DFT results

A neutral indium interstitial (In(i)) in In3PSb2 (space group P-3m1) (24-atom cell) was studied in r²SCAN, where its maximum change in position of a host atom equals 0.494 Å. Neutral interstitial argon (Ar(i)) in BaN3Cl (space group P21/m) (30-atom cell) was studied in HSE06, where its maximum change in position of a host atom equals 0.883 Å. A neutral Se interstitial in Li4SSe (space group P4/mmm) (48-atom cell) was studied in r²SCAN, where its maximum change in position of a host atom equals 1.020 Å. A neutral tin interstitial (Sn(i)) in AgMnSnSe4 (space group Imma) (28-atom cell) was studied in GGA-PBEsol, where its maximum change in position of a host atom equals 2.143 Å. Within r²SCAN, a neutral strontium interstitial (Sr(i)) in SrCuGe (space group P63/mmc) (24-atom cell) is found to have a maximum change in position of a host atom of 0.794 Å. Within r²SCAN, a neutral B interstitial in Co2AuSe4 (space group I41/amd) (28-atom cell) is found to have a maximum change in position of a host atom of 1.431 Å. A neutral bromine interstitial (Br(i)) in Cs2SrMnBr6 (space group P-3m1) (30-atom cell) was studied in r²SCAN, where its maximum change in position of a host atom equals 0.823 Å. A neutral bismuth interstitial (Bi(i)) in Cs4Ag2PBi (space group Amm2) (32-atom cell) was studied in r²SCAN, where its maximum change in position of a host atom equals 1.969 Å.